- W(110) (clean surface), reaction SiMe2(nBu)(NMe2) → SiMe2(nBu)* + NMe2* (SiMe2(nBu)(NMe2) = butyl(dimethylamino)dimethylsilane), lateral cell area: 1.13 nm²: rev-vdW-DF2//r2SCAN+rVV10 (remark: r2SCAN+rVV10 missed its lab check on barriers; a lower path may exist; crowded by its periodic images) barrier height measured from the adsorbed state 0.62 eV, E_TS relative to the separated reactants -0.79 eV
- clean Si(001)-2x1, reaction AsH2C(CH3)3(g) → AsHC(CH3)3* + H* (dissociative adsorption) at the two atoms of one dimer (bare Si and bare Si), 2.36 nm² slab cell: HSE06-D3(BJ)//r2SCAN+rVV10 (remark: r2SCAN+rVV10 missed its lab check on barriers) ΔE‡ (from the adsorbed state) 0.62 eV, E_TS relative to separated reactants -1.11 eV, backward reaction barrier 1.65 eV
- chlorine-covered germanium (110) surface, reaction GeH4(g) + Cl* → GeH3* + HCl(g) (exchange with a surface group; the two bonds swap partners) at a surface Ge atom, 1.36 nm² slab cell: ωB97M-V//r2SCAN+rVV10 (remark: not checked against measurements; includes the strain of a crowded layer) ΔE‡ (from the adsorbed state) 2.70 eV, E_TS relative to separated reactants 2.50 eV
- hydroxylated wurtzite ZnO(0001), with 5.6 bridging OH per nm², reaction O-H* + Sn(tBu)(NMe2)3 → O-Sn(tBu)(NMe2)2* + HNMe2 (first ligand exchange), 1.08 nm² cell: r2SCAN+rVV10 (remark: this method missed its lab check on barriers; the polar slab has an unscreened field) ΔE‡ (from the adsorbed state) 0.20 eV, E_TS relative to separated reactants -1.83 eV, reverse barrier from the adsorbed products 0.62 eV, overall barrier height, largest energy difference between any state and a later, higher one, counting desorption 0.40 eV
- methylated amorphous SiO2 (a model of SiOCH), with 2.8 Si-CH3 and 1.4 OH per nm², carrying the product of C-H* + RuO4 → C-(RuO4·H)*, reaction RuO2(OH)(μ-O)* + H2 → RuHO2(μ-O)* + H2O, 1.45 nm² cell: rev-vdW-DF2//r2SCAN+rVV10 (remark: not checked against measurements; one patch of a glass that a learned potential made; the slab may have a lower form) barrier height measured from the adsorbed state 1.38 eV, E_TS relative to the separated reactants 1.32 eV, ΔE, separated reactants → separated products 0.04 eV
- clean (111) surface of Au, reaction MoCl5 → MoCl4* + Cl* (dissociative adsorption), 1.16 nm² slab cell: RPBE//r2SCAN+rVV10 (remark: r2SCAN+rVV10 missed its lab check on barriers) ΔE‡ (from the adsorbed state) 0.37 eV, E_TS relative to separated reactants 1.12 eV, backward reaction barrier 0.05 eV, overall reaction barrier, maximum energy rise from any state to a subsequent state 1.12 eV
- H-covered AlN(0001) surface, reaction GeH4(g) + H* → GeH3* + H2(g) (exchange with a surface group; the molecule's H atom bonds to the surface group's H atom, and the rest of the molecule stays on the surface) at a surface Al atom, H adatoms at 0.75 per surface atom, 1.00 nm² cell: RPBE//r2SCAN+rVV10 (remark: not checked against measurements) ΔE‡ (from the adsorbed state) 1.02 eV, E_TS relative to separated reactants 0.65 eV, reverse barrier from the adsorbed products 1.14 eV
- a-HfO2 surface covered with fluorine at 6.7 atoms/nm², reaction BuSH → SBu* + H* (by S-H scission; BuSH = butanethiol), lateral cell area: 1.19 nm²: HSE06-D3(BJ)//r2SCAN+rVV10 (remark: r2SCAN+rVV10 missed its lab check on barriers; includes a rearrangement of the surface; one patch of a glass that a learned potential made; the slab has a lower form) barrier height measured from the adsorbed state 0.80 eV
- amorphous Si3N4 with 4.3×10¹⁴ cm⁻² NH2 and 4.3×10¹⁴ cm⁻² NH, reaction N-[C4H8O]* + Mo(NtBu)2(NMe2)2 → N-Mo(NtBu)2(NMe2)* + [C4H8O]NMe2* (Mo(NtBu)2(NMe2)2 = bis(tert-butylimido)bis(dimethylamido)molybdenum) at a full inhibitor layer of butanal (bound by butanal → C4H8O*; 0.9 per nm²), lateral cell area: 1.16 nm²: ωB97M-V//r2SCAN+rVV10 (remark: not checked against measurements; crowded by its periodic images; from a constrained structure, not a true saddle; its edge-sharing tetrahedra may be unusually reactive; one patch of a glass that a learned potential made; the slab has a lower form) barrier height measured from the adsorbed state 5.54 eV
- otherwise H-covered 4H-SiC(0001) with bilayer steps, reaction N2(g) → N2* (addition to dangling bonds; one N atom bonds to each site) at an atom of a step's edge and a top atom bonded to it (bare C and bare Si), 2.62 nm² cell: RPBE//r2SCAN+rVV10 (remark: r2SCAN+rVV10 missed its lab check on barriers) ΔE‡ (from the adsorbed state) 1.24 eV, E_TS relative to separated reactants 1.36 eV, backward reaction barrier 0.05 eV, overall reaction barrier, maximum energy rise from any state to a subsequent state 1.36 eV
- amorphous MoO3 with 4.1 OH per nm² (a model of molybdenum's native oxide), reaction Hacac → acac* + H* (by O-H scission; Hacac = acetylacetone (enol)), 1.46 nm² cell: r2SCAN+rVV10 (remark: this method missed its lab check on barriers; a structure isn't fully relaxed; one patch of a glass that a learned potential made) barrier height measured from the adsorbed state 0.58 eV
- bare TiN(100), reaction APTES → Si(OEt)2(C3H8N)* + OEt* (APTES = (3-aminopropyl)triethoxysilane), 1.16 nm² cell: r2SCAN+rVV10 (remark: this method missed its lab check on barriers; crowded by its periodic images) barrier height measured from the adsorbed state 0.87 eV, E_TS relative to the separated reactants -2.11 eV
- bare monoclinic WO3(001), etch step COF2(g) → COF (on 1 O) + F (on 1 W) (COF2 breaking its C-F bond), 1.08 nm² cell: ωB97M-V//r2SCAN+rVV10 (remark: not checked against measurements; a higher saddle may lie on the way) barrier height measured from the adsorbed state 1.36 eV, transition state energy with respect to the separated reactants 0.59 eV, backward reaction barrier 0.72 eV, overall activation energy, taken as the largest climb from any state to a later one 1.36 eV
- Cu2O(100) with 5.6 bridging OH/nm² (model of native copper oxide), reaction Mo(MeCp)(CO)2(NO) → Mo(MeCp)(CO)(NO)* + CO (Mo(MeCp)(CO)2(NO) = dicarbonyl(methylcyclopentadienyl)(nitrosyl)molybdenum), lateral cell area: 1.43 nm²: rev-vdW-DF2//r2SCAN+rVV10 (remark: r2SCAN+rVV10 missed its lab check on barriers) barrier height measured from the adsorbed state 1.56 eV, E_TS relative to the separated reactants 0.84 eV
- Re(0001) at a terrace loading of 3.8 F/nm², etch step *ReF3 + *F → ReF4(g) (the Re is an adatom, and takes F from the terrace), lateral cell area of 1.05 nm²: r2SCAN+rVV10 (remark: not checked against measurements; a structure isn't fully relaxed; the path was followed in a higher electronic state) E_a from an intermediate 0.81 eV, reverse barrier from the adsorbed products 0.49 eV
- otherwise H-covered Si(001) with a (2×1) reconstruction, reaction Ge2H6(g) → Ge2H5* + H* (dissociative adsorption; Ge2H5 goes to the Ge atom and H to the Si atom) at the two atoms of one dimer (bare Si and bare Ge), 2.36 nm² slab cell: r2SCAN+rVV10 (remark: this method missed its lab check on barriers) ΔE‡ (from the adsorbed state) 0.29 eV, E_TS relative to separated reactants -0.26 eV, backward reaction barrier 2.17 eV, overall reaction barrier, maximum energy rise from any state to a subsequent state 0.29 eV